{"formula": "CuY2Se", "sg": "No. 166", "case": "Vac_Cu^{0} center, calculated in a cell of 28 atoms", "xc": "DFT-HSE06", "DOS near E_F (about ±0.4 eV) [states/eV per atom]": 0.602}